- alpha-quartz SiO2 in P3221, interstitial F, net spin 1 μB at charge 0 and 0 μB at charge -1: HSE06 (remark: such energies were too low in their lab check) vertical emission energy for radiative electron capture at charge state 0 3.74 eV, vertical photoionisation energy for electron release from charge state -1 7.05 eV, vertical emission energy for recombination of a valence band hole with the defect in charge state -1 0.77 eV, vertical hole photoionization energy of the defect in charge state 0 4.08 eV
- α-aluminum(III) oxide in R-3c, V_O-C_O, M_tot = 1 μ_B at q = -1, M_tot = 0 μ_B at q = -2, metastable state at q = -2: DD-r2SCAN mass-weighted structural difference ΔQ = (Σ mi ΔR_i²)^½ between charge states -1 and -2 2.15 amu^½ Å, maximum atomic displacement between charge states -1 and -2 0.29 angstrom
- HfO2(001) (monoclinic, fluorinated, bridging F: 7.6 nm⁻²), surface O atom (bonded to 2 Hf, and to B of the adsorbate; 0.2 Å below the adsorbate-free surface's top heavy atom) beside reacted B2H6 (rearranged), coverage 0.95 × 10¹⁴ cm⁻²: r2SCAN ΔSCF on r2SCAN+rVV10 geometries (remark: its lab check passed, but had no case like this; one of several forms of this termination; the surface is metastable, as it has a lower form; other products may be lower) binding energy Eb of the oxygen 1s level with respect to the vacuum level of the surface without adsorbates (calibrated to one measured line) 537.02 eV, O 1s CLS relative to the substrate component 0.58 eV, initial-state component of the O 1s binding energy shift with respect to the substrate line 0.01 eV, screening component of the substrate-referenced oxygen 1s binding-energy shift 0.57 eV
- 4H-carborundum in P63mc, Ru_i, 4H polytype, charge +1, spin 1/2, about Cs symmetry, nucleus: Ru with 6 Si at 2.14 to 2.63 Å and 6 C at 2.19 to 2.35 Å, part of the defect and with the most spin: HSE06 site spin magnetisation (Voronoi-cell integration) 0.549 electrons, integrated s spin density inside the atomic PAW sphere 0.002 electrons, atomic p spin population ρp (PAW sphere) 0.001 electrons, d contribution to the site's PAW-sphere spin magnetisation 0.543 electrons
- interstitial O near the interface of HfSiO4 on Si(001), 0.5 Å into the Si from interface 2, the lower (001) face of Si against HfSiO4, bonded to 3 Si at charge +2, bonded to 2 Si at charge -2: HSE06 (remark: one site in one model; its depth differs with its charge) M_tot (spin) for charge state +2 0.00 μB, shortest bond distance from the O atom, to a neighbouring Si, charge state +2 1.801 angstrom, IAO atomic charge of O for the defect in charge state +2 -0.79 e
- wurtzite ZnO in P63mc, Se on O's site, in its lowest form at each charge: HSE06 (remark: not checked against measurements) Ω_rel for q = +1 with EF at the valence-band maximum 17.4 Å^3, Ω_rel for q = +1 with EF at the conduction-band minimum 20.0 Å^3, biaxial strain coefficient of the formation energy ((001) plane, tensile strain positive) in charge state +1, Fermi energy at the valence-band maximum -232 meV/%, slope of defect formation energy vs. tensile strain, uniaxial stress along [100], charge +1, Fermi level at the valence band edge -65 meV/%
- columbium (Nb) in Im-3m, substitutional Ga on the Nb site at the 1/2⟨111⟩ edge dislocation, b = 1/2⟨111⟩, ξ ∥ ⟨112⟩, (110) glide plane, defect repeated periodically every 8.0 Å along the line: PBEsol nearest-neighbor distance of Ga in the bulk 2.84 angstrom, Löwdin partial charge of Ga in bulk material -0.81 e
- α-germanium(II) selenide, Te_Se, each chemical potential set to the energy per atom of the pure element: r2SCAN+rVV10 with HSE06 band edges (remark: not checked against measurements) defect formation enthalpy with the Fermi energy at midgap 0.53 eV, equilibrium charge state for a mid-gap Fermi level 0.00 e
- the reaction Ru(cod)(CO)3(g) + 9/16 chd(g) → Ru(s) + 0.9062 cod(g) + 15/16 C6H6(g) + 3/2 CO2(g), chd: 1,3-cyclohexadiene, cod: 1,5-cyclooctadiene: rev-vdW-DF2 (remark: this method missed its lab check, putting depositions too far uphill) reaction energy without zero-point or thermal corrections -1.20 eV, reaction free energy ΔG(T = 200 °C, pi = 1 bar for each gas) -2.30 eV, reaction free energy ΔG(T = 300 °C, pi = 1 bar for each gas) -2.52 eV, reaction free energy ΔG(T = 400 °C, pi = 1 bar for each gas) -2.73 eV
- decomposition of surface-bound Al(CH3)I2 to surface-bound Al(CH3)I and iodine adatom on Mo(110): r2SCAN+rVV10//rev-vdW-DF2 (remark: the same calculation in rev-vdW-DF2 missed its lab check) transition-state energy relative to the gas-phase reactant -4.34 eV
- β-Ga2O3 in C2/m, Li on Ga's site next to Ti on Ga's site, charge 0, spin 1/2, on the Ga site with 4 O at a mean 1.84 Å and the Ga site with 6 O at a mean 2.00 Å, about C1 symmetry, nucleus: Ti with 6 O at 1.75 to 2.21 Å, part of the defect, 4.52 Å from the atom with the most spin: PBEsol on HSE06 geometries (remark: transition-metal guests' couplings missed their lab check) ⁴⁷Ti Fermi contact term a_iso -0.04 MHz, dipolar hyperfine constant T for ⁴⁷Ti (A∥ = a_iso + 2T) -0.04 MHz
- alpha-trisilicon tetranitride, Mn_i: HSE06 (remark: a lower state may be missing; less sure for a partly filled d or f shell; the host's gap may be too narrow; this method missed its lab check) (0/−2) thermodynamic transition level above the valence band edge 5.08 eV, (0/−2) thermodynamic transition level below the conduction band edge 1.05 eV
- iridium (Ir) in Fm-3m, F-O pair (both atoms off-center substitutionals on Ir sites), 108-site supercell, r = 2.22 Å, lattice-site spacing 2.72 Å, no neighbours of the host in common, F with 3 Ir neighbours, O with 2 Ir neighbours: r2SCAN closest O-Ir contact 1.92 angstrom, distance of the oxygen atom from its nominal lattice position 1.20 angstrom
- cubic Y2O3 in Ia-3, Al on Y's site next to a vacancy of O, charge -1, spin 1/2, on the Y site with 6 O at a mean 2.28 Å, about C1 symmetry, nucleus: O with 4 Y at 2.24 to 2.34 Å, 6.18 Å from the atom with the most spin: PBEsol on HSE06 geometries ¹⁷O Fermi contact term -8.66 MHz, electron–nuclear dipolar coupling constant T for ¹⁷O (A∥ = A_iso + 2T) -1.17 MHz, ¹⁷O NQCC -0.62 MHz, site spin magnetisation (Voronoi-cell integration) 0.010 electrons
- reaction SiH3CH3* → CH3* + SiH3* on Si-terminated IrSi(011) (axes b < a < c) precovered with 5.1 F per nm², surface cell area 1.57 nm²: harmonic transition-state theory on RPBE//rev-vdW-DF2 (remark: it may split as it lands; the barrier may be too high, as the path starts above the reactants' lowest state; the surface itself rearranges; the layer rearranges into a higher form than its reference, and a lower one may exist) lg(k_fwd/s⁻¹) at 200 °C -22.6, lg(k_fwd/s⁻¹) at 300 °C -16.5, lg(k_fwd/s⁻¹) at 400 °C -12.2
- near-interfacial V_O defect containing 2 added F atoms, m-HfO2(001) on a-SiO2, z = 0.7 Å into m-HfO2, with z = 0 at interface 1: TASK (remark: one site in one model; a metastable level in HSE06; includes a wider rearrangement of the stack; involves a charge at which the stack's own anions bond to each other; the same calculation in HSE06 missed its lab check) Fermi level above the monoclinic HfO2 VBM at which charge states +2 and +1 have equal formation energy 0.58 eV